Simulation summary

At the r²SCAN level, Ag5Cl2F3 [C2/m] shows an energy above hull of 4 meV/atom, a cohesive energy of 2.91 eV/atom and a density of 6.44 g/cm³.